DFT results

r2SCAN meta-GGA run on HgNi2S3 in P-3m1 finished: EFG Vzz (S) = -3.78 ×10²¹ V/m², EFG asymmetry parameter η at the S site = 0.41, unsigned quadrupole coupling constant (QCC) of S = 6.34 MHz, position of the highest-frequency peak in the sulfur NQR spectrum = 3.26 MHz